Computed values

formula, symmetry, functional, remark, energy of formation [eV/atom]
AgMgInS3, No. 8, GGA-PBEsol, -, -0.8
ordered HfTe0.5Se0.5, No. 7, HSE06 hybrid DFT, -, -1.0
ordered Sn0.5Ge0.5, No. 12, MS0, doubtful: it includes the strain energy of another functional's geometry, 0.1
CaZrTiPt2, I-4m2, GGA-PBEsol, -, -0.8